First-principles data

formula & case & method & remark & length of the breaking Cu-P bond in the transition state [Å] & transition-state imaginary-mode wavenumber with immobile slab atoms, sign dropped [cm^-1] & net Bader charge of the adsorbate at the transition state [e] & ZPE correction to the forward barrier [eV] \\
\hline
the reaction Cu(P(CH3)3)(Cp)* → Cu(Cp)* + P(CH3)3* on Al-terminated θ-CuAl2(001) precovered with 16.4 H per nm² & 1.83 nm² cell & rev-vdW-DF2 & the surface itself rearranges; the layer rearranges into a higher form than its reference, and a lower one may exist; may include a further rebuilding of the surface & 3.09 & 29 & -0.97 & -0.02 \\